PBE+U run on Ca3Ni2O5 (space group Cm) finished: lattice constant a = 20.71 Å, lattice constant b = 3.780 Å, lattice constant c = 3.267 Å, β of the conventional cell = 98.20 °
SevenNet-0 (machine-learned potential) run on Co2IrSi6 (space group P-3m1) finished: elastic constant C11 = 177.4 GPa, elastic constant C12 = 181.6 GPa, elastic constant C13 = 155.7 GPa, elastic constant C33 = 190.4 GPa, elastic constant C44 = 0.15 GPa
GGA-PBE run on NiAg (space group P4/mmm) (remark: without LO-TO splitting) finished: highest zone-center phonon = 222 cm⁻¹
LDA run on Sn2HfGeO8 (space group Cmm2) finished: formation energy = -2.44 eV per atom
rev-vdW-DF2 run on CdSn3O4 (space group Cm), on the lattice of Sn3GeO4 finished: mean distance to the nearest neighbour = 2.180 Å, mean distance from the Cd site to its 2 nearest neighbours = 2.297 Å
rSCAN run on SnSb2S2Te2, free-standing 2D crystal, +2% biaxial strain in its plane finished: theoretical smallest direct gap = 0.492 eV
GGA-PBE run on MgZnSSe (space group P3m1), -1.2% biaxial strain in the (0001) plane finished: volume = 23.7 Å³ per atom
GGA-PBEsol run on In4SeS3 (space group Pm), +3.6% shear strain between [001] and [010] (remark: doubtful: the k-points may have missed a band edge, or a crossing of bands) finished: theoretical band gap = 0.77 eV
r2SCAN+rVV10 run on Ga3B3N5Sb (space group P3m1) finished: density of states within about 0.4 eV of the Fermi level = 0.082 states/eV per atom
GGA-PBEsol run on BiFeI (space group Pmn21) finished: magnetic moment = 0.55 μB per atom
PW91 run on In2AlP2Sb (space group I-4m2) finished: shear modulus (Hill average) = 28.64 GPa, Young's modulus (Hill average) = 73.51 GPa, elastic constant C11 = 104.5 GPa, elastic constant C12 = 24.69 GPa, elastic constant C13 = 42.96 GPa
GGA-PBE run on Hg2Bi (space group Fd-3m) finished: lowest optical phonon at the zone centre (negative if imaginary) = -34.80 cm⁻¹
LDA run on HfZrW4 (space group F-43m) finished: density of states within about 0.2 eV of the Fermi level = 0.443 states/eV per atom
vdW-DF-C09 run on InAg2Mg (space group Fm-3m), on the lattice of MgAg2Cd finished: bulk modulus = 96 GPa
r²SCAN run on GaIn3PAs3 (space group Pmm2) (remark: without LO-TO splitting) finished: highest zone-center phonon = 321 cm⁻¹
GGA-PBE run on SnGeO4 (space group Pmn21), +1.12% shear strain between [001] and [100] (remark: doubtful: the differences between the cells may be largely numerical noise or rounding) finished: electron effective mass = 0.17 electron masses
GGA-PBEsol run on HfMn2V (space group Fm-3m) finished: density = 10.63 g/cm³, mean distance to the nearest neighbour = 2.582 Å, lattice constant a = 5.963 Å, mean distance from the Hf site to its 8 nearest neighbours = 2.582 Å
GGA-PBEsol run on Ti2PbSiO8 (space group P3m1), at 2 GPa finished: electron effective mass = 0.81 electron masses
GGA-PBE run on Cu3Au7 (space group C2), +1.5% biaxial strain in the (100) plane finished: mean in-plane stress, positive in tension = 1.397 GPa
GGA-PBEsol run on Mo2WN3 (space group P-6m2), -2% uniaxial strain along [0001] finished: density of states within about 0.4 eV of the Fermi level = 0.435 states/eV per atom, energy relative to the unstrained cell = 9.013 meV/atom, uniaxial stress, positive in tension = -14.24 GPa
r²SCAN run on LuLaO3 (space group P3m1) (remark: doubtful: it includes the strain energy of another functional's geometry) finished: formation energy = -3.67 eV per atom
LDA run on SiGe5N8 (space group Pm), -0.75% biaxial strain in the (001) plane (remark: doubtful) finished: hole mass (harmonic mean over directions) = 1.453 m_e
PET-MAD-S 1.6 (machine-learned potential) run on Sn2Cu5Ag4Sb (space group Cm), -1.5% biaxial strain in the (001) plane (remark: doubtful: it relaxed to a cell whose proportions differ from the given one's by over 8%) finished: energy relative to the unstrained cell = 1.486 meV/atom, mean in-plane stress, positive in tension = -0.970 GPa
GGA-PBEsol run on SnZrS4, sheet finished: formation energy = -0.93 eV per atom